Calculations on IrCdCsCl6 (P312) (in the unit cell of CsMgIrCl6) with DFT (PBEsol) yield a mean NN distance of 2.472 angstrom and an average Cd-site bond length (6 nearest neighbors) of 2.586 angstrom. With DFT (PBEsol), we obtain for FeZr2N (P63/mmc) a longitudinal acoustic velocity (polycrystalline average) of 6.153 km/s, a speed of sound (shear waves, polycrystal) of 3.293 km/s and a Debye temperature (elastic) of 451.2 K. With DFT (PBEsol), we obtain for CuAuCo2N (P4/mmm) (remark: not the ground state) a density of 11.88 g cm⁻³, a mean NN distance of 2.030 angstrom, a cell length a of 3.683 angstrom, a c-axis length of 4.046 angstrom and an average Co-site bond length (2 nearest neighbors) of 1.841 angstrom. Calculations on CdAuKS2 (P2/c) with r2SCAN meta-GGA yield a direction-averaged hole mass m_h (harmonic mean) of 0.949 m₀, a G_H of 10.07 GPa, a Hill Young's modulus E_H of 26.63 GPa, a Poisson's ratio (Hill) of 0.322 and a longitudinal acoustic velocity (polycrystalline average) of 2.710 km/s. Calculations on ZnLiNaTe2 (I-4m2) with DFT (PBEsol) yield a lowest zone-centre optic mode frequency (negative when imaginary) of 40.46 cm^-1. With HSE06 hybrid DFT, we obtain for Nb6InGa (Pm-3) (-1.2% uniaxial strain along [111]) (remark: doubtful: the cells may differ in a second way, such as a distortion that only some of them made, so their differences needn't come from the stated change) a density of electronic states g(E) within roughly 0.2 eV on either side of the Fermi level of 0.910 states/eV per atom. With HISS+SOC, we obtain for barium metatitanate (BaTiO3) (Amm2) (+1.8% shear deformation between [001] and [010]) an electron effective mass of 0.80 m₀. Measurements on unstrained BaTiO3 (P4mm) find an electron mass of 6.5 m_e. Calculations on ZnK2Rb2P2 (R-3m) with PET-OMat-S (machine-learned potential) yield a V/N of 37.2 Å³ per atom. With r2SCAN meta-GGA, we obtain for Cd3GeS3Te (Amm2) a density of 4.989 g cm⁻³, a mean NN distance of 2.586 angstrom, a cell length a of 4.164 angstrom, a lattice constant b of 9.436 angstrom, a c-axis length of 10.74 angstrom and an average Ge-site bond length (6 nearest neighbors) of 2.969 angstrom. With HSE06 hybrid DFT, we obtain for SrPb2Te2Se (Immm) a theoretical bandgap energy of 1.61 eV. Calculations on Li7TaO6 (R3) (+3% shear strain between [11-20] and [1-100]) with DD-r2SCANH yield a theoretical bandgap energy of 7.58 eV. With TASK, we obtain for Y2Ga4ScAlN8 (Amm2) a strong-absorption onset (α = 10 μm⁻¹) of 4.170 eV, a reflectance R at λ = 589 nm of 16.42 %, a RI at 589 nm of 2.363, an optical constant k at λ = 589 nm of 0.000, a RI at 193 nm of 2.622 and an optical constant k at λ = 193 nm of 1.504.